{"compound": "C_Si–F complex near the interface between SiO2 and the polar faces of 4H-SiC", "system": "3.2 Å inside 4H-SiC from interface 1, SiO2/4H-SiC on the (0001) Si face", "method": "r2SCAN", "remark": "one site in one model; shallow levels aren't counted; includes a wider rearrangement of the stack; its depth differs with its charge", "thermodynamically stable charge state with EF at the 4H-SiC valence band maximum [e]": 3, "equilibrium charge state at EF = EC in 4H-SiC [e]": -1}